compound	symmetry	system	functional	remark	result
WMoS2Te2	Pm	sheet, 3 layers	rVV10	doubtful	ionization energy 5.0 eV
trigonal LaAgS2O8	P-3m1	-	GGA-PBEsol	-	median energy of the optical transitions 10.27 eV
rhombohedral barium magnesium zinc germanide (BaMg2Zn2Ge2)	R-3m	(11-20) facet, 8.9 Å thick film	HSE	-	calculated band gap 0.0 eV
TiS2	I4/m	neutral Ti vacancy, 36-atom cell, S-rich	GGA-PBEsol	-	formation energy 1.9 eV
triclinic InGaB2As4	P1	-	r²SCAN	-	calculated widest gap near the Fermi level 0.424 eV; calculated gap between filled and empty levels 0.424 eV
half-Heusler ZrNiGe	F-43m	-	PBE0	-	volume 17 Å³ per atom
orthorhombic V5Al intermetallic	Cmmm	(100) facet, 6.4 Å thick film	DFT-LDA	doubtful: it includes the strain energy of another functional's geometry	surface energy 2.7 J/m²
tetragonal Sc2ZrPd3 intermetallic	P4/mmm	neutral vacancy on the palladium sublattice (V(Pd)) (8-fold site), 24 atoms per supercell	GGA-PBEsol	-	density of states within about 0.4 eV of the Fermi level 0.941 states/eV per atom
orthorhombic Y5Pd2Ag intermetallic	Fmmm	neutral vacancy on the palladium sublattice (V(Pd)), 32 atoms per supercell	r2SCAN+SOC	-	density of states within about 0.4 eV of the Fermi level 1.059 states/eV per atom
tetragonal LaYBi intermetallic	I4/mmm	(100) facet, 8.9 Å thick film	r2SCAN+SOC	-	density of states within about 0.2 eV of the Fermi level 1.196 states/eV per atom
orthorhombic LaCo2Zn5 intermetallic	Immm	(010) facet, 3.6 Å thick film	r²SCAN	doubtful	density of states within about 0.2 eV of the Fermi level 0.658 states/eV per atom
HfPtPb	-	(110) film, about 11 Å thick, with Sn for the outermost Pb	r²SCAN	-	work function 4.4 eV
RhAu4 intermetallic	-	(101) surface slab, approx. thickness: 10 Å, orientation: {531} (parent cubic basis), substitution: Cu for outermost Au	HSE	doubtful	density of states within about 0.2 eV of the Fermi level 0.352 states/eV per atom
orthorhombic GeSiO4	Cmmm	substitutional phosphorus impurity at the oxygen site (P(O)) (next to 2 Ge and 1 Si), 1 in every 32 substituted	GGA-PBEsol	-	substitution energy 8.3 eV
orthorhombic V5InBC	Imm2	-	r²SCAN	-	density 6.565 g/cm³; mean distance to the nearest neighbour 2.202 Å; lattice constant a 3.177 Å; lattice constant b 5.574 Å; lattice constant c 11.21 Å; mean distance from C to its 7 nearest neighbours 2.130 Å
NbMoS4	Pmmn	sheet, 2 layers	HSE06+D3(BJ)	-	work function 6.3 eV
tetragonal SrNi4In2 intermetallic	I4/mcm	(100) facet, 7.8 Å thick film	HSE	doubtful: it includes the strain energy of another functional's geometry	surface energy 1.1 J/m²
tetragonal MgLa2Y intermetallic	I-4m2	(100) facet, 12.3 Å thick film	HSE	-	work function 2.9 eV
rhombohedral sodium lead manganese bromide (Na2PbMnBr6)	R3	-	TASK	-	largest spin moment on one atom 4.636 μB
orthorhombic hafnium tungsten silicide (HfWSi)	Pnma	substitutional ruthenium impurity at the hafnium site (Ru(Hf)), 1 in every 8 substituted	GGA-PBEsol	-	substitution energy 2.2 eV
hexagonal barium nickel oxide (BaNiO3)	P63mc	substitutional arsenic impurity at the nickel site (As(Ni)), 1 in every 6 substituted	r²SCAN	doubtful: it includes the strain energy of another functional's geometry	substitution energy -1.3 eV
trigonal Au3Ag3In2 intermetallic	P3m1	(11-20) facet, 7.4 Å thick film	HISS	-	calculated band gap 0.0 eV
ullmannite-type IrBiSe(001) surface	-	12.6 Å thick film	DFT-LDA	-	ionization energy 4.9 eV
β-ZnMoO4	-	substitutional selenium impurity at the zinc site (Se(Zn)), 1 in every 4 substituted	BEEF-vdW	doubtful: differences from other cells or methods may come from unequal k-meshes, smearings or other settings	largest spin moment on one atom 0.011 μB